Relaxed structures from a DFT study of Y on Zr's site next to a vacancy of O in HfZrO4 (Pc)

They can include metastable forms and reference structures, such as a clean host or a free molecule. Learned potentials proposed many of the starting structures, and made any amorphous part.

A periodic cell (Hf24O95YZr23, charge +2, net moment 1 μB), relaxed in HSE06:
143
Lattice="-5.2703 -10.0914 5.0721 -5.2277 5.0457 -10.1443 5.2845 -5.0457 -10.1443" pbc="T T T"
Zr -0.118 -1.184 -17.745
O -1.365 -4.883 -16.479
O -1.367 0.172 -16.476
O -0.697 -2.204 -15.965
Hf -2.396 -6.231 -15.207
Hf 0.201 -3.874 -15.202
Hf -2.419 -1.18 -15.206
O -1.241 -4.804 -13.968
O -1.145 0.178 -13.959
O -3.797 -5.265 -13.929
O -3.775 -0.177 -13.937
O -1.732 -7.371 -13.53
O -4.471 -7.917 -13.4
O -4.506 -2.889 -13.419
O 0.73 -2.873 -13.408
O -1.899 -2.156 -13.393
Zr -2.718 -8.934 -12.733
Zr -5.366 -6.225 -12.674
Zr -2.74 -3.864 -12.673
Zr 2.502 -3.849 -12.664
Zr -0.115 -1.185 -12.661
Zr -2.761 1.176 -12.673
Y -0.108 -6.166 -12.602
O -3.998 -10.244 -11.414
O -1.348 -9.92 -11.42
O -4 -5.223 -11.373
O 3.88 -4.876 -11.398
O -4.005 -0.185 -11.393
O -1.388 0.197 -11.413
O 1.3 -5.121 -11.318
O -1.374 -4.845 -11.341
O -3.171 -7.845 -10.908
O -5.88 -7.251 -10.86
O -3.324 -2.844 -10.859
O 1.932 -2.784 -10.878
O -5.948 -2.218 -10.867
O -0.69 -2.163 -10.852
O -3.367 2.2 -10.881
O -0.924 -7.388 -10.78
Hf 2.79 -6.191 -10.152
Hf -2.43 -11.275 -10.14
Hf -5.067 -8.963 -10.128
Hf 0.222 -9.028 -10.108
Hf -2.464 -6.106 -10.05
Hf -5.055 -3.867 -10.121
Hf 0.22 -3.813 -10.098
Hf -2.427 -1.164 -10.145
Hf -5.053 1.165 -10.123
O -3.796 -10.271 -8.88
O -1.179 -9.921 -8.863
O -6.44 -4.884 -8.884
O 4.074 -4.883 -8.888
O -3.804 -0.17 -8.874
O -6.434 0.166 -8.865
O -1.173 0.203 -8.877
O -3.821 -5.185 -8.823
O 1.45 -5.217 -8.835
O -1.166 -4.844 -8.832
O -4.506 -7.906 -8.387
O 0.738 -7.891 -8.413
O 3.349 -7.253 -8.401
O -7.166 -7.242 -8.354
O -4.531 2.199 -8.364
O -1.9 -12.276 -8.35
O -1.922 -7.178 -8.261
O -4.538 -2.869 -8.31
O 0.745 -2.837 -8.32
O -7.158 -2.201 -8.327
O -1.91 -2.161 -8.327
Zr -0.142 -11.293 -7.575
Zr -2.757 -8.894 -7.588
Zr 2.504 -8.909 -7.587
Zr -5.41 -6.273 -7.638
Zr -0.135 -6.236 -7.572
Zr -8.059 -3.873 -7.623
Zr 2.496 -3.855 -7.585
Zr -2.754 -3.817 -7.554
Zr -5.383 -1.174 -7.598
Zr -0.138 -1.158 -7.605
Zr -2.767 1.196 -7.603
O -6.67 -4.884 -6.364
O 1.238 -10.277 -6.327
O -4.024 -10.241 -6.335
O -1.385 -9.901 -6.324
O -9.31 -5.256 -6.342
O -4.038 -5.28 -6.322
O 1.227 -5.222 -6.31
O -1.412 -4.851 -6.285
O -4.02 -0.168 -6.338
O -1.386 0.208 -6.338
O -0.706 -12.282 -5.788
O -3.331 -7.88 -5.79
O 1.899 -7.886 -5.824
O -5.986 -7.246 -5.828
O -0.722 -7.223 -5.75
O -8.594 -2.871 -5.815
O 1.935 -2.858 -5.782
O -3.406 -2.845 -5.764
O -5.943 -2.196 -5.8
O -0.727 -2.192 -5.81
O -3.348 2.209 -5.808
Hf -5.155 -3.968 -5.238
Hf 0.192 -13.962 -5.067
Hf -2.438 -11.241 -5.052
Hf -5.065 -8.904 -5.076
Hf 0.191 -8.931 -5.069
Hf -7.712 -6.255 -5.075
Hf 0.187 -3.861 -5.066
Hf -2.452 -1.156 -5.102
Hf -2.435 -6.211 -5.034
O -3.82 -10.238 -3.8
O -1.191 -9.886 -3.792
O -9.068 -5.234 -3.822
O -6.41 -4.891 -3.838
O -3.845 -4.851 -3.765
O -1.142 -4.886 -3.767
O -3.809 -0.173 -3.821
O -1.196 0.153 -3.806
O -1.895 -12.266 -3.258
O -4.504 -7.826 -3.318
O -7.167 -7.215 -3.27
O 0.67 -2.868 -3.261
O -2.051 -2.198 -3.312
O -1.945 -7.172 -3.225
Zr -2.764 -8.908 -2.523
Zr -0.103 -6.266 -2.522
Zr -5.399 -6.228 -2.512
Zr -0.181 -1.187 -2.537
Zr -2.586 -3.901 -2.417
O -4.035 -10.275 -1.269
O -1.4 -9.924 -1.264
O -3.96 -5.262 -1.243
O -1.362 -4.918 -1.207
O -3.639 -2.709 -1.002
O -0.887 -2.31 -0.828
O -3.348 -7.935 -0.71
O -5.965 -7.231 -0.734
Hf -2.448 -11.266 -0.004
Hf -5.092 -8.933 0.001
Hf -2.441 -6.287 0.035
O -3.844 -10.289 1.253
O -3.828 -5.229 1.276
O -4.57 -7.92 1.797

A periodic cell (Hf24O95YZr23, charge +1), relaxed in HSE06:
143
Lattice="-5.2703 -10.0914 5.0721 -5.2277 5.0457 -10.1443 5.2845 -5.0457 -10.1443" pbc="T T T"
Zr -0.121 -1.186 -17.748
O -1.359 -4.897 -16.478
O -1.368 0.173 -16.48
O -0.697 -2.212 -15.963
Hf -2.397 -6.234 -15.196
Hf 0.203 -3.882 -15.197
Hf -2.412 -1.179 -15.201
O -1.242 -4.804 -13.967
O -1.157 0.18 -13.952
O -3.805 -5.262 -13.939
O -3.776 -0.18 -13.937
O -1.789 -7.34 -13.481
O -4.509 -7.912 -13.418
O -4.515 -2.892 -13.415
O 0.728 -2.874 -13.405
O -1.901 -2.156 -13.385
Zr -2.762 -8.905 -12.679
Zr -5.379 -6.224 -12.672
Zr -2.741 -3.876 -12.675
Zr 2.502 -3.848 -12.668
Zr -0.12 -1.178 -12.668
Zr -2.752 1.175 -12.676
Y -0.112 -6.176 -12.568
O -4.011 -10.29 -11.41
O -1.365 -9.896 -11.413
O -4.005 -5.229 -11.397
O 3.893 -4.868 -11.406
O -3.998 -0.181 -11.392
O -1.382 0.199 -11.406
O 1.319 -5.119 -11.322
O -1.391 -4.833 -11.347
O -3.34 -7.895 -10.89
O -5.958 -7.242 -10.867
O -3.331 -2.838 -10.863
O 1.929 -2.787 -10.877
O -5.948 -2.217 -10.855
O -3.34 2.197 -10.865
O -0.688 -2.164 -10.848
O -0.757 -7.273 -10.725
Hf -5.055 -8.929 -10.156
Hf 2.808 -6.19 -10.156
Hf -2.432 -11.266 -10.143
Hf 0.198 -8.929 -10.115
Hf -2.435 -6.231 -10.104
Hf -5.044 -3.884 -10.133
Hf 0.208 -3.831 -10.103
Hf -2.421 -1.168 -10.143
Hf -5.04 1.171 -10.119
O -3.804 -10.277 -8.879
O -1.18 -9.909 -8.871
O -3.811 -5.221 -8.861
O -6.447 -4.879 -8.893
O 4.075 -4.876 -8.889
O -3.799 -0.177 -8.868
O -6.422 0.165 -8.861
O -1.172 0.203 -8.873
O 1.452 -5.223 -8.839
O -1.174 -4.851 -8.834
O -4.53 -7.926 -8.359
O 3.351 -7.253 -8.397
O -4.526 2.194 -8.353
O -1.899 -12.269 -8.35
O 0.74 -7.908 -8.348
O -7.179 -7.231 -8.349
O -1.929 -7.199 -8.266
O -4.541 -2.892 -8.306
O 0.734 -2.847 -8.321
O -7.159 -2.194 -8.317
O -1.912 -2.168 -8.327
Zr -5.408 -6.271 -7.653
Zr -0.138 -11.274 -7.593
Zr -2.766 -8.91 -7.591
Zr 2.508 -8.915 -7.584
Zr -0.138 -6.231 -7.587
Zr -8.057 -3.871 -7.626
Zr -2.751 -3.856 -7.594
Zr 2.493 -3.856 -7.587
Zr -5.378 -1.184 -7.595
Zr -0.141 -1.165 -7.604
Zr -2.763 1.199 -7.597
O -6.66 -4.88 -6.372
O 1.24 -10.281 -6.328
O -4.026 -10.244 -6.332
O -1.384 -9.899 -6.329
O -9.294 -5.254 -6.343
O -4.023 -5.291 -6.345
O 1.227 -5.23 -6.313
O -1.409 -4.851 -6.289
O -4.02 -0.175 -6.337
O -1.388 0.202 -6.337
O -0.705 -12.276 -5.796
O -3.323 -7.89 -5.778
O 1.913 -7.9 -5.798
O -5.974 -7.233 -5.82
O -0.718 -7.22 -5.75
O -8.588 -2.871 -5.816
O -3.395 -2.856 -5.775
O 1.913 -2.858 -5.787
O -5.934 -2.2 -5.769
O -0.721 -2.189 -5.802
O -3.338 2.195 -5.795
Hf -5.138 -3.979 -5.25
Hf 0.194 -13.957 -5.074
Hf -2.44 -11.245 -5.058
Hf -5.066 -8.896 -5.073
Hf 0.194 -8.93 -5.073
Hf -7.705 -6.24 -5.066
Hf 0.186 -3.868 -5.066
Hf -2.455 -1.168 -5.102
Hf -2.427 -6.217 -5.038
O -3.824 -10.237 -3.798
O -1.195 -9.886 -3.795
O -9.068 -5.222 -3.814
O -6.4 -4.869 -3.837
O -3.834 -4.868 -3.783
O -1.135 -4.895 -3.765
O -3.804 -0.177 -3.82
O -1.197 0.156 -3.808
O -1.916 -12.262 -3.264
O -4.512 -7.818 -3.31
O -7.17 -7.205 -3.263
O 0.673 -2.872 -3.258
O -2.045 -2.203 -3.307
O -1.947 -7.169 -3.219
Zr -2.771 -8.901 -2.524
Zr -0.098 -6.273 -2.51
Zr -5.403 -6.204 -2.506
Zr -0.171 -1.183 -2.539
Zr -2.582 -3.917 -2.423
O -4.041 -10.268 -1.269
O -1.409 -9.911 -1.268
O -3.978 -5.234 -1.251
O -1.355 -4.913 -1.201
O -3.508 -2.74 -0.96
O -0.822 -2.276 -0.804
O -3.353 -7.922 -0.709
O -5.971 -7.224 -0.737
Hf -2.461 -11.264 -0.011
Hf -5.099 -8.924 0
Hf -2.45 -6.27 0.042
O -3.854 -10.281 1.255
O -3.82 -5.219 1.276
O -4.568 -7.912 1.794

A periodic cell (Hf24O95YZr23, net moment 1 μB), relaxed in HSE06:
143
Lattice="-5.2703 -10.0914 5.0721 -5.2277 5.0457 -10.1443 5.2845 -5.0457 -10.1443" pbc="T T T"
Zr -0.118 -1.186 -17.746
O -1.358 -4.88 -16.494
O -1.369 0.18 -16.475
O -0.687 -2.199 -15.946
Hf -2.401 -6.223 -15.206
Hf 0.206 -3.881 -15.202
Hf -2.41 -1.179 -15.202
O -1.227 -4.812 -13.981
O -3.807 -5.253 -13.944
O -3.784 -0.177 -13.942
O -1.161 0.182 -13.947
O -1.88 -7.305 -13.474
O -4.535 -7.924 -13.406
O -4.514 -2.881 -13.409
O 0.731 -2.864 -13.407
O -1.901 -2.158 -13.385
Zr -2.761 -8.908 -12.675
Zr -5.379 -6.228 -12.673
Zr -2.73 -3.885 -12.678
Zr 2.508 -3.852 -12.666
Zr -0.123 -1.182 -12.667
Zr -2.752 1.179 -12.673
Y -0.073 -6.261 -12.639
O -4.017 -10.286 -11.403
O -1.379 -9.912 -11.407
O -4.004 -5.23 -11.404
O 3.903 -4.852 -11.405
O -1.383 -4.845 -11.366
O -4.008 -0.181 -11.399
O -1.385 0.194 -11.401
O 1.324 -5.155 -11.346
O -3.338 -7.898 -10.877
O -5.954 -7.236 -10.861
O -3.323 -2.848 -10.86
O 1.929 -2.806 -10.872
O -5.945 -2.197 -10.86
O -0.688 -2.174 -10.85
O -3.326 2.193 -10.864
O -0.741 -7.277 -10.744
Hf 2.821 -6.196 -10.152
Hf -2.433 -11.268 -10.141
Hf -5.056 -8.922 -10.147
Hf 0.2 -8.929 -10.126
Hf -2.422 -6.225 -10.125
Hf -5.044 -3.876 -10.141
Hf 0.207 -3.86 -10.13
Hf -2.425 -1.175 -10.141
Hf -5.05 1.177 -10.133
O -3.805 -10.271 -8.877
O -1.18 -9.91 -8.87
O -3.811 -5.223 -8.874
O 1.448 -5.229 -8.85
O -6.438 -4.871 -8.884
O -1.176 -4.857 -8.851
O 4.074 -4.869 -8.881
O -3.804 -0.177 -8.875
O -6.428 0.173 -8.879
O -1.175 0.188 -8.872
O 3.347 -7.236 -8.361
O -1.9 -12.266 -8.343
O -4.538 -7.92 -8.343
O 0.727 -7.921 -8.33
O -7.175 -7.223 -8.338
O -1.931 -7.199 -8.276
O -4.536 -2.881 -8.321
O 0.723 -2.862 -8.326
O -7.159 -2.185 -8.33
O -1.914 -2.17 -8.324
O -4.534 2.184 -8.345
Zr -0.137 -11.273 -7.595
Zr -2.767 -8.907 -7.594
Zr 2.499 -8.911 -7.593
Zr -5.399 -6.245 -7.629
Zr -0.137 -6.234 -7.594
Zr -8.037 -3.864 -7.613
Zr -2.758 -3.867 -7.602
Zr 2.489 -3.86 -7.593
Zr -5.385 -1.182 -7.603
Zr -0.14 -1.179 -7.601
Zr -2.766 1.189 -7.599
O -4.027 -10.254 -6.331
O 1.237 -10.275 -6.331
O -1.39 -9.901 -6.329
O -4.018 -5.262 -6.348
O -9.277 -5.245 -6.338
O 1.232 -5.233 -6.319
O -6.649 -4.861 -6.345
O -1.397 -4.856 -6.31
O -4.02 -0.186 -6.339
O -1.392 0.193 -6.333
O -0.705 -12.274 -5.791
O -3.329 -7.901 -5.776
O 1.924 -7.905 -5.789
O -5.964 -7.23 -5.805
O -0.702 -7.228 -5.767
O -8.596 -2.86 -5.815
O -3.355 -2.871 -5.774
O 1.919 -2.858 -5.787
O -5.939 -2.187 -5.777
O -0.71 -2.189 -5.79
O -3.338 2.196 -5.803
Hf -5.094 -3.927 -5.154
Hf 0.193 -13.958 -5.072
Hf -2.442 -11.251 -5.061
Hf -5.071 -8.907 -5.067
Hf 0.193 -8.924 -5.067
Hf -7.697 -6.228 -5.068
Hf -2.433 -6.221 -5.059
Hf 0.188 -3.872 -5.068
Hf -2.452 -1.173 -5.083
O -3.825 -10.257 -3.8
O -1.195 -9.896 -3.797
O -9.071 -5.226 -3.811
O -3.812 -5.103 -3.815
O -6.416 -4.873 -3.815
O -1.163 -4.881 -3.787
O -3.782 -0.142 -3.832
O -1.181 0.159 -3.805
O -1.927 -12.261 -3.259
O -4.537 -7.878 -3.277
O -7.175 -7.218 -3.267
O 0.683 -2.871 -3.258
O -2.008 -2.184 -3.27
O -1.934 -7.199 -3.24
Zr -2.777 -8.906 -2.528
Zr -0.124 -6.253 -2.523
Zr -5.407 -6.22 -2.519
Zr -2.697 -3.906 -2.496
Zr -0.157 -1.181 -2.53
O -4.038 -10.275 -1.263
O -1.407 -9.906 -1.262
O -4.012 -5.238 -1.261
O -1.395 -4.876 -1.238
O -3.423 -2.794 -0.834
O -0.758 -2.216 -0.751
O -3.348 -7.914 -0.713
O -5.974 -7.233 -0.727
Hf -2.456 -11.263 -0.003
Hf -5.091 -8.922 0.002
Hf -2.451 -6.244 0.019
O -3.838 -10.274 1.263
O -3.824 -5.227 1.271
O -4.567 -7.913 1.8

A periodic cell (Hf24O95YZr23, charge +2, net moment 1 μB), relaxed in DD-r2SCAN (20.5% exact exchange):
143
Lattice="-5.2573 -10.0683 5.0593 -5.2122 5.0342 -10.1186 5.2723 -5.0342 -10.1186" pbc="T T T"
Zr -0.115 -1.175 -17.703
O -1.351 -4.871 -16.434
O -1.348 0.183 -16.439
O -0.693 -2.194 -15.918
Hf -2.396 -6.213 -15.162
Hf 0.205 -3.859 -15.168
Hf -2.405 -1.166 -15.168
O -3.793 -5.256 -13.892
O -1.24 -4.778 -13.938
O -3.772 -0.182 -13.906
O -1.146 0.192 -13.93
O -1.769 -7.32 -13.45
O -4.487 -7.911 -13.355
O -4.503 -2.893 -13.369
O 0.721 -2.871 -13.366
O -1.903 -2.137 -13.349
Zr -2.731 -8.903 -12.676
Zr -5.359 -6.209 -12.638
Y -0.095 -6.148 -12.605
Zr -2.728 -3.855 -12.634
Zr 2.497 -3.837 -12.631
Zr -0.115 -1.173 -12.636
Zr -2.749 1.173 -12.643
O -3.974 -10.238 -11.382
O -1.318 -9.865 -11.381
O 3.876 -4.863 -11.37
O -3.981 -0.188 -11.365
O -1.372 0.203 -11.382
O -3.993 -5.212 -11.344
O 1.297 -5.118 -11.296
O -1.373 -4.857 -11.315
O -3.19 -7.853 -10.845
O -5.887 -7.22 -10.815
O -3.311 -2.845 -10.811
O 1.927 -2.788 -10.833
O -5.923 -2.207 -10.823
O -0.69 -2.162 -10.82
O -3.351 2.194 -10.836
O -0.861 -7.358 -10.733
Hf -2.42 -11.242 -10.113
Hf 0.248 -9.042 -10.07
Hf -5.033 -8.92 -10.114
Hf 2.782 -6.176 -10.128
Hf -5.046 -3.863 -10.094
Hf 0.209 -3.816 -10.077
Hf -2.419 -1.16 -10.119
Hf -5.035 1.16 -10.096
Hf -2.488 -6.115 -10.032
O -3.789 -10.25 -8.859
O -6.437 -4.862 -8.863
O 4.049 -4.864 -8.872
O -3.801 -0.18 -8.853
O -1.178 0.212 -8.857
O -1.174 -9.896 -8.837
O -3.823 -5.187 -8.807
O 1.433 -5.217 -8.82
O -1.178 -4.835 -8.817
O -6.419 0.172 -8.841
O 0.733 -7.887 -8.38
O 3.336 -7.227 -8.373
O -1.903 -12.236 -8.318
O -4.507 -7.898 -8.344
O -7.162 -7.208 -8.316
O -4.538 -2.881 -8.268
O 0.726 -2.846 -8.292
O -7.142 -2.187 -8.284
O -1.913 -2.146 -8.296
O -4.524 2.185 -8.331
O -1.924 -7.16 -8.24
Zr -2.747 -8.878 -7.568
Zr 2.505 -8.886 -7.558
Zr -5.401 -6.256 -7.615
Zr -0.135 -6.221 -7.556
Zr -8.039 -3.869 -7.605
Zr 2.486 -3.849 -7.569
Zr -5.365 -1.171 -7.572
Zr -0.136 -1.155 -7.586
Zr -2.757 1.195 -7.585
Zr -0.14 -11.27 -7.545
Zr -2.744 -3.816 -7.542
O 1.242 -10.254 -6.304
O -4.007 -10.224 -6.316
O -1.376 -9.876 -6.303
O -4.015 -5.274 -6.305
O -9.278 -5.248 -6.323
O 1.233 -5.214 -6.297
O -6.646 -4.866 -6.347
O -1.398 -4.838 -6.271
O -4 -0.166 -6.324
O -1.375 0.214 -6.323
O -0.707 -12.251 -5.758
O -3.318 -7.868 -5.759
O 1.898 -7.868 -5.792
O -5.966 -7.219 -5.792
O -8.57 -2.865 -5.785
O 1.925 -2.854 -5.757
O -0.722 -2.181 -5.781
O -3.33 2.202 -5.778
O -0.719 -7.204 -5.724
O -3.389 -2.842 -5.743
O -5.916 -2.179 -5.738
Hf -5.134 -3.96 -5.225
Hf 0.188 -13.933 -5.053
Hf -5.053 -8.884 -5.063
Hf 0.19 -8.91 -5.051
Hf -7.695 -6.23 -5.058
Hf 0.186 -3.854 -5.055
Hf -2.445 -1.15 -5.093
Hf -2.439 -11.214 -5.038
Hf -2.428 -6.195 -5.021
O -3.822 -10.22 -3.791
O -1.199 -9.856 -3.783
O -9.058 -5.225 -3.81
O -6.403 -4.855 -3.828
O -1.148 -4.867 -3.761
O -3.844 -4.846 -3.75
O -3.8 -0.166 -3.822
O -1.201 0.162 -3.8
O -4.502 -7.815 -3.296
O -2.06 -2.179 -3.293
O -1.911 -12.223 -3.237
O -7.155 -7.176 -3.245
O -1.949 -7.142 -3.203
O 0.658 -2.874 -3.242
Zr -2.759 -8.886 -2.515
Zr -5.384 -6.201 -2.513
Zr -0.099 -6.247 -2.517
Zr -0.181 -1.181 -2.534
Zr -2.571 -3.892 -2.408
O -4.021 -10.252 -1.265
O -1.395 -9.89 -1.258
O -3.927 -5.265 -1.237
O -1.344 -4.905 -1.202
O -3.626 -2.714 -0.978
O -0.885 -2.305 -0.818
O -3.332 -7.925 -0.685
O -5.942 -7.197 -0.719
Hf -2.45 -11.237 -0.006
Hf -5.083 -8.909 0.001
Hf -2.424 -6.276 0.039
O -3.85 -10.272 1.249
O -3.816 -5.233 1.281
O -4.57 -7.913 1.807

A periodic cell (Hf24O95YZr23, charge +1), relaxed in DD-r2SCAN (20.5% exact exchange):
143
Lattice="-5.2573 -10.0683 5.0593 -5.2122 5.0342 -10.1186 5.2723 -5.0342 -10.1186" pbc="T T T"
Zr -0.117 -1.181 -17.702
O -1.345 -4.881 -16.433
O -1.354 0.177 -16.436
O -0.69 -2.203 -15.91
Hf -2.39 -6.216 -15.155
Hf 0.205 -3.875 -15.157
Hf -2.403 -1.173 -15.161
O -3.798 -5.255 -13.904
O -1.238 -4.789 -13.932
O -3.771 -0.186 -13.903
O -1.159 0.187 -13.918
O -4.506 -7.905 -13.372
O -1.798 -7.308 -13.431
O -4.509 -2.896 -13.367
O 0.721 -2.875 -13.36
O -1.901 -2.142 -13.34
Zr -2.754 -8.887 -12.645
Zr -5.361 -6.208 -12.637
Zr -2.727 -3.868 -12.639
Zr 2.5 -3.838 -12.636
Zr -0.116 -1.173 -12.634
Zr -2.741 1.172 -12.643
Y -0.1 -6.172 -12.537
O -3.991 -10.268 -11.378
O -1.351 -9.866 -11.381
O -3.985 -5.22 -11.365
O 3.892 -4.853 -11.375
O -3.978 -0.182 -11.362
O -1.368 0.204 -11.375
O 1.324 -5.109 -11.295
O -1.375 -4.82 -11.318
O -3.326 -7.881 -10.846
O -5.936 -7.219 -10.823
O -3.316 -2.835 -10.819
O 1.929 -2.784 -10.834
O -5.927 -2.207 -10.811
O -0.681 -2.154 -10.806
O -3.327 2.19 -10.823
O -0.749 -7.25 -10.68
Hf -2.424 -11.237 -10.115
Hf -5.041 -8.909 -10.127
Hf 0.198 -8.909 -10.086
Hf -2.427 -6.212 -10.078
Hf 2.802 -6.172 -10.129
Hf -5.03 -3.877 -10.105
Hf 0.208 -3.826 -10.079
Hf -2.414 -1.162 -10.115
Hf -5.025 1.166 -10.092
O -3.799 -10.259 -8.858
O -6.437 -4.859 -8.871
O 4.057 -4.857 -8.868
O -1.175 0.212 -8.851
O -1.183 -9.878 -8.849
O -3.808 -5.217 -8.84
O 1.44 -5.218 -8.82
O -1.178 -4.832 -8.814
O -3.796 -0.183 -8.847
O -6.411 0.173 -8.839
O 3.337 -7.226 -8.367
O -1.899 -12.227 -8.318
O -4.526 -7.919 -8.323
O 0.733 -7.9 -8.313
O -7.167 -7.202 -8.316
O -4.538 -2.897 -8.271
O 0.724 -2.852 -8.289
O -7.146 -2.177 -8.282
O -1.915 -2.15 -8.294
O -4.52 2.18 -8.321
O -1.931 -7.171 -8.233
Zr -0.134 -11.245 -7.571
Zr -2.756 -8.889 -7.571
Zr 2.504 -8.895 -7.561
Zr -5.391 -6.253 -7.632
Zr -0.136 -6.214 -7.568
Zr -8.034 -3.864 -7.606
Zr -2.742 -3.849 -7.574
Zr 2.487 -3.848 -7.569
Zr -5.361 -1.179 -7.574
Zr -0.138 -1.161 -7.584
Zr -2.753 1.198 -7.577
O -6.635 -4.865 -6.355
O 1.246 -10.26 -6.308
O -4.006 -10.224 -6.313
O -1.371 -9.872 -6.311
O -4.003 -5.281 -6.325
O -9.262 -5.245 -6.325
O 1.233 -5.221 -6.297
O -1.396 -4.836 -6.272
O -4 -0.176 -6.321
O -1.376 0.207 -6.319
O -0.7 -12.244 -5.767
O 1.912 -7.884 -5.768
O -5.954 -7.21 -5.79
O -8.561 -2.868 -5.787
O 1.913 -2.855 -5.759
O -0.714 -2.179 -5.772
O -3.325 2.188 -5.767
O -3.31 -7.875 -5.747
O -0.712 -7.199 -5.721
O -3.381 -2.851 -5.749
O -5.913 -2.189 -5.735
Hf -5.121 -3.968 -5.235
Hf 0.192 -13.926 -5.06
Hf -5.053 -8.877 -5.059
Hf 0.194 -8.91 -5.057
Hf -7.685 -6.221 -5.053
Hf 0.187 -3.861 -5.053
Hf -2.447 -1.161 -5.088
Hf -2.434 -11.215 -5.044
Hf -2.42 -6.199 -5.023
O -3.821 -10.22 -3.79
O -1.199 -9.855 -3.786
O -9.053 -5.217 -3.806
O -3.831 -4.864 -3.77
O -1.137 -4.876 -3.759
O -6.39 -4.844 -3.827
O -3.796 -0.177 -3.814
O -1.2 0.165 -3.799
O -4.508 -7.811 -3.289
O -2.045 -2.186 -3.289
O -1.92 -12.221 -3.243
O -7.157 -7.174 -3.243
O -1.951 -7.139 -3.198
O 0.665 -2.876 -3.238
Zr -2.764 -8.881 -2.517
Zr -0.096 -6.256 -2.503
Zr -5.386 -6.184 -2.5
Zr -0.169 -1.178 -2.534
Zr -2.573 -3.907 -2.415
O -4.022 -10.246 -1.264
O -1.397 -9.883 -1.262
O -3.96 -5.224 -1.244
O -1.344 -4.899 -1.197
O -3.502 -2.733 -0.949
O -0.82 -2.269 -0.793
O -3.34 -7.907 -0.691
O -5.951 -7.201 -0.722
Hf -2.456 -11.234 -0.01
Hf -5.086 -8.903 0.001
Hf -2.444 -6.253 0.044
O -3.852 -10.264 1.25
O -3.818 -5.213 1.274
O -4.565 -7.904 1.802
